Task: estimate the binary-encounter-Bethe (BEB) theory on Hartree-Fock orbitals with an ωB97M-V threshold result for gaseous AsHF2 (name: difluoroarsine) (remark: not checked against measurements).
Answer: kiz (Maxwellian, Te = 2 eV) 5.8e-17 m³/s, kiz (Maxwellian, Te = 3 eV) 5.6e-16 m³/s, kiz (Maxwellian, Te = 5 eV) 4.4e-15 m³/s and kiz (Maxwellian, Te = 10 eV) 2.7e-14 m³/s

Task: estimate the rev-vdW-DF2 result for a single I-for-Si substitution 3.3 Å under the mixed Ni–Si termination of NiSi(010) (lattice parameters b < a < c).
Answer: h_I above the clean-surface top atomic plane -3.17 angstrom, deviation of the iodine atom from the regular lattice position 0.18 angstrom, shortest d(I–Ni) 2.42 angstrom, shortest d(I–Si) 2.94 angstrom, Bader effective charge of I 0.05 e and maximum host-atom displacement Δr_max 0.37 angstrom

Q: What does LAK on r²SCAN geometries give for an O atom (bonded to 2 In and 1 Zn; to 3 In and 1 Zn without the defect; 3.13 Å from the defect) at an O vacancy (charge 0; the missing O was bonded to 2 In and 2 Zn; nearest metals Zn at 1.6 Å, In at 1.7 Å, In at 2.4 Å, Zn at 2.4 Å and Zn at 3.7 Å) in amorphous In-Ga-Zn oxide (In:Ga:Zn = 2:1:3) (remark: such values missed their lab check; a learned potential made the glass)?
A: The ¹⁷O NMR quadrupolar coupling parameter C_Q is -4.57 MHz.

Task: estimate the transition-state theory on rev-vdW-DF2//r²SCAN+rVV10 result for HfCl4 adsorbed on a full inhibitor layer of trimethoxy(phenyl)silane (bound by SiPh(OMe)3 → SiC9H13O3* + ½ H2; 1.3 per nm²) on clean (110) facet of W (1.48 nm² supercell, gas pressure 10 Pa) (remark: not checked against measurements; the inhibitors move aside, over an unknown barrier; with estimated vibrations).
Answer: log10 of the equilibrium fractional coverage by the intact molecule at 250 °C, ignoring reactions -2.0

Task: estimate the LAK on r²SCAN geometries result for an O atom (bonded to 2 In and 1 Ga at 1.79 to 2.14 Å) in amorphous indium-gallium oxide (1:2 In:Ga) (pristine, quenched model 2) (remark: such values missed their lab check; a learned potential made the glass).
Answer: ¹⁷O NMR quadrupolar coupling parameter C_Q 4.45 MHz

Task: estimate the r²SCAN (VASP) result for B substituting for Si at the (111) coherent twin boundary in elemental silicon (space group Fd-3m) (defect charge of -1) (remark: not checked against measurements).
Answer: E_seg at the site nearest the fault plane, negative for binding 0.053 eV and ΔE_seg (most favorable site near the fault, negative = segregation favored) -0.002 eV

Q: What does r²SCAN+rVV10 give for a free-standing (110) film of 6 cation layers cut from tetragonal (P42/nmc) ZrO2 (indexed on a 3.6 × 3.6 × 5.2 Å cell, with 3 H2O taken up on each face per 26 Å² cell) (remark: not checked against measurements)?
A: The CN_eff (cation layer 1 from the surface, two-face average) is 7.7, the CN_eff (cation layer 2 from the surface, two-face average) is 6.3 and the CN_eff (cation layer 3 from the surface, two-face average) is 6.8.

Q: What does ωB97M-V/C-PCM//B3LYP-D4 give for aqueous-phase rupture of the Ge–N linkage in Ge(OH)3-NHGe(OH)3, a molecular model of surface-oxidised germanium nitride, by HF together with H3O⁺ (1 M pre-complexed etchant, +3 explicit H2O, associative route) (remark: this method missed its lab check)?
A: The free energy of activation ΔG_act (25 °C, max. rise from reactants or any prior minimum) is 26.4 kJ mol⁻¹ and the decadic logarithm of the Eyring–Polanyi rate per bond in s⁻¹ at 25 °C with the pre-formed etchant complex at 1 mol dm⁻³ is 8.2.

Task: estimate the RPBE ΔSCF on r²SCAN+rVV10 geometries result for an N atom (bonded to 2 C, and to Mo of the surface) of intact adsorbed 1,2,4-triazole on uncovered (110) face of molybdenum (surface coverage 0.89 nm⁻²) (remark: its lab check passed, but had no case like this).
Answer: N 1s binding energy (referenced to the Fermi level, calibrated to one measured line) 398.20 eV

Task: estimate the r2SCAN result for Bi interstitial in a-SiO2 (charge state 0, averaged over cells) (remark: a learned potential made the glass).
Answer: atoms-in-molecules charge of Bi in the pre-migration state 0.12 e, total spin moment at the initial state (IS) of the hop 3 Bohr magnetons, distance from Bi to its nearest atom at the start of migration 3.42 angstrom and initial-state strain energy of the glass matrix for migration 0.03 eV

Task: estimate the ωB97M-V//ωB97X-D3(BJ) result for the gas-phase ion-pair formation e⁻ + SnCl3(OSiH3) → SnCl2(OSiH3)⁺ + Cl⁻ + e⁻ (remark: not checked against measurements).
Answer: minimum energy thermochemically required for the reaction at 0 K 8.45 eV

Q: What does ωB97M-V//r²SCAN+rVV10 give for Cl2 on chlorinated r-TiO2(110) with terminal and bridging Cl densities of 2.6 and 2.6 nm⁻² (molecularly adsorbed at 0.87 per nm²) (remark: not checked against measurements; depends on the slab's thickness)?
A: The adsorption energy E_ads (negative = exothermic) is -0.71 eV.